DFT results

DFT-HSE06 predicts that an O vacancy holding one H in amorphous InGaZnO4 (mean over 4 sites with 3 In + 1 Ga around the site, Fermi level at the conduction band minimum, against ½O2 and ½H2) (remark: a learned potential made the glass; not checked against measurements) has a formation energy (charge +1) of 3.20 eV.